DFT results

compound, system, functional, remark, ΔE (Pup state minus P_down state) [J/m2]
a shorted capacitor of polar (Pca21) Hf0.5Zr0.5O2 (001) between Mo(110) electrodes, "8 cation planes thick, ordered alloy, bcc Mo strained to fit the film, abrupt single-domain model, polarization counted from cubic fluorite, with Sr in place of all the outermost cations and 1 O removed for each outermost cation at its top interface", PBEsol with a finer k-mesh on r²SCAN+rVV10 geometries, not checked against measurements, -0.21